Computed values

Formula & Space group & Theory & Result \\
\hline
Br3Hf2ISe4 & No. 1 & r2SCAN+D3(BJ) & mean electron mass 0.62 electron masses \\
KP3Zn4 & No. 166 & HSE06 & computed band gap 1.09 eV \\
Ca2Cl3I & No. 8 & r2SCAN+rVV10 & lattice constant a 25.15 Å; lattice constant b 4.191 Å; lattice constant c 7.215 Å; density 2.751 g/cm³; mean distance to the nearest neighbour 2.798 Å; β of the conventional cell 95.77 ° \\
FInO3Se & No. 11 & PBEsol & static permittivity 8.7 \\